Computed values

crystal & space group & system & functional & remark & result \\
\hline
NaCoZr2H11 & No. 12 & - & DFT-LDA & - & electronic DOS in a window of about ±0.4 eV centered on the Fermi energy 0.145 states/eV per atom \\
RhCo3 & No. 65 & +1.6% biaxial strain parallel to (010) & DFT (PBE) & - & average volume per atom 12 Å³ per atom \\
NbWReS6 & - & freestanding sheet, uniaxial ΔL/L_0 = -0.5% along the in-plane direction orthogonal to a shortest lattice vector & PET-MAD-S 1.6+D3(BJ) (machine-learned potential) & - & strain energy per atom 0.189 meV/atom; uniaxial stress (tension positive) -0.470 N/m \\
Ga3PAs2 & No. 44 & -2.25% axial strain along [001] at fixed cross-section & DFT (PBE) & - & calculated E_gap 0.7 eV \\
Pt3Ni3Si2 & Pmmm & - & PET-OMat-S (machine-learned potential) & without LO-TO splitting & ω_max(Γ) 325 cm-1 \\
ReFeAs & No. 189 & P = 5 GPa & DFT (PBEsol) & - & electronic DOS in a window of about ±0.2 eV centered on the Fermi energy 0.716 states/eV per atom; spin polarization near E_F 22.19 %; largest local spin magnetic moment μ_spin 0.312 μB \\
Cs2SnPbBr3Cl3 & No. 47 & - & DFT (PBEsol) & - & conduction-band effective mass 0.15 m_0 \\
Ba2ScNbO6 & No. 123 & - & DFT (PBEsol) & - & G_Hill 97.08 GPa; Young's modulus (Voigt–Reuss–Hill average) 241.1 GPa; c11 316.6 GPa; c12 88.64 GPa; c13 81.48 GPa \\